Simulation summary

We ran PBE on trigonal Sn₂Ge₃Si₃ (P3m1) and found that its elastic stiffness coefficient c44 is 32.31 GPa.
We ran GW (G0W0 from PBE) on monoclinic AlB₂N₃ (Cm) and found that its calculated bandgap energy is 4.17 eV.
We ran PBEsol on orthorhombic Sr₂Pt₅Zn₅ (Amm2) and found that its calculated bandgap energy is 0.00 eV.
When trigonal VSSe (P3m1) is calculated with r2SCAN (remark: doubtful), the density of states at the Fermi level is 0.321 states/eV per atom and the maximum local spin moment is 1.029 Bohr magnetons.